Calculated properties

r2SCAN+U run on MgFeAlO4 (Imma, orthorhombic), temperature: 300 finished: four-phonon scattering fraction for heat-carrying modes at 300 K from the Boltzmann transport equation with r2SCAN+U = 2.6 %, thermal-conductivity-weighted median phonon mean free path Λ_50 at 300 K (Boltzmann transport, r2SCAN with Hubbard U) = 92.7 nm
r2SCAN+U run on Ta2VO6 (P4_2/mnm, tetragonal), temperature: 300, grain: 50 finished: four-phonon scattering fraction for heat-carrying modes at 300 K from the Boltzmann transport equation with r2SCAN+U = 10.8 %, thermal-conductivity-weighted median phonon mean free path Λ_50 at 300 K (Boltzmann transport, r2SCAN with Hubbard U) = 43.2 nm, κ_L/κ_L,bulk for 50 nm grains at 300 K (r2SCAN+U) = 54 %